According to harmonic transition-state theory on RPBE//rev-vdW-DF2, formation of TiF3* and C2H6* from Ti(C2H5)F3* and H* on Al-terminated γ-TiAl(110) (remark: may include the slab's own magnetism; a much lower path may exist) has a log10 of the backward rate constant in s⁻¹ (300 °C, per site at unit coverages) of 2.9. At the harmonic transition-state theory on optB88-vdW//rev-vdW-DF2 level, the reaction Al(CH3)3F* + MoF4* → Al(CH3)2F* + Mo(CH3)F4* on Mo(110) (remark: the same calculation in rev-vdW-DF2 missed its lab check on barriers; a pose with a barely broken bond is lower) shows a log10 of the backward rate constant in s⁻¹ (300 °C, per site at unit coverages) of 1.5. According to harmonic transition-state theory on rev-vdW-DF2, the reaction TiBr4* + SiH3* → TiBr3* + SiH3Br* on Si-terminated C54-TiSi2(111) (remark: this method missed its lab check on barriers; a pose with a barely broken bond is lower) has a log10 of the backward rate constant in s⁻¹ (300 °C, per site at unit coverages) of 9.5. According to harmonic transition-state theory on RPBE//rev-vdW-DF2, the reaction Ru(EtCp)(dmpd)* → Ru(dmpd)* + (EtCp)* on Ru(0001) (dmpd: 2,4-dimethylpentadienyl) (remark: a lower path, on which other bonds change too, may exist; DFT didn't follow the whole path; the saddle is mainly another motion than the bond's breaking) has a log10 of the backward rate constant in s⁻¹ (300 °C, per site at unit coverages) of -9.0 and a log10 of the reaction probability per collision from the gas (300 °C) of -20.1. According to harmonic transition-state theory on optB88-vdW//rev-vdW-DF2, the reaction Al(acac)I2* → AlI2* + acac* on Al-terminated θ-CuAl2(001) (acac: acetylacetonate) (remark: the same calculation in rev-vdW-DF2 missed its lab check on barriers; the surface itself rearranges; DFT didn't follow the whole path) has a log10 of the backward rate constant in s⁻¹ (300 °C, per site at unit coverages) of 4.1. At the harmonic transition-state theory on r²SCAN+rVV10//rev-vdW-DF2 level, SiH3SiH2SiH2* → SiH2SiH2* + SiH3* on hex. MoSi2(10-11) (Si-term.) (remark: the same calculation in rev-vdW-DF2 missed its lab check on barriers; only an estimate, as no saddle converged; further bonds break past the saddle) shows a log10 of the backward rate constant in s⁻¹ (300 °C, per site at unit coverages) of -3.8. According to harmonic transition-state theory on r²SCAN+rVV10//rev-vdW-DF2, AlHI2* → AlHI* + I* on Al/Co-terminated CoAl(110) (remark: the same calculation in rev-vdW-DF2 missed its lab check on barriers; the barrier may be too low, as DFT didn't follow the whole path; the slab's lower magnetic state isn't used) has a log10 of the backward rate constant in s⁻¹ (300 °C, per site at unit coverages) of 5.0 and a log10 of the reaction probability per collision from the gas (300 °C) of 0.0. At the harmonic transition-state theory on r²SCAN+rVV10//rev-vdW-DF2 level, the reaction of adsorbed NH3 with adsorbed Cl to form adsorbed NH2 and adsorbed HCl on the Al-terminated (100) facet of RuAl (remark: the same calculation in rev-vdW-DF2 missed its lab check on barriers) shows a log10 of the backward rate constant in s⁻¹ (300 °C, per site at unit coverages) of 10.8. According to harmonic transition-state theory on RPBE//rev-vdW-DF2, the reaction Al(N(CH3)3)* → Al* + N(CH3)3* on Rh(111) precovered with 9.9 AlCl per nm² (supercell area of 1.01 nm²) (remark: the layer rearranges into a higher form than its reference, and a lower one may exist; the saddle has no imaginary mode on a rigid slab; the surface itself rearranges; may be too fast, as any rise to the separated fragments isn't counted) has a log10 of the backward rate constant in s⁻¹ (300 °C, per site at unit coverages) of 1.8. According to harmonic transition-state theory on RPBE//rev-vdW-DF2, the reaction Ti(CH3)2Cp2* → Ti(CH3)2(Cp)* + (Cp)* on Al-terminated Al3Ti(110) (remark: it probably has a faster way to split; only an estimate, as no saddle converged) has a log10 of the backward rate constant in s⁻¹ (300 °C, per site at unit coverages) of -2.1 and a log10 of the reaction probability per collision from the gas (300 °C) of -21.7. According to harmonic transition-state theory on r²SCAN+rVV10//rev-vdW-DF2, MoO2(NH)Br2* + H* → MoO2(NH)Br* + HBr* on the Mo/N-terminated β-Mo2N(001) surface (remark: the same calculation in rev-vdW-DF2 missed its lab check on barriers; the program warned about an electronic state; close to its periodic image, so may depend on the cell's size; only an estimate, as no saddle converged) has a log10 of the backward rate constant in s⁻¹ (300 °C, per site at unit coverages) of 6.7. At the harmonic transition-state theory on rev-vdW-DF2 level, the elementary step hfac* + H2O2* → H(hfac)* + OOH* over Ir(111) (Hhfac: hexafluoroacetylacetone (enol), hfac: hexafluoroacetylacetonate) (remark: this method missed its lab check on barriers) shows a log10 of the backward rate constant in s⁻¹ (300 °C, per site at unit coverages) of 12.8.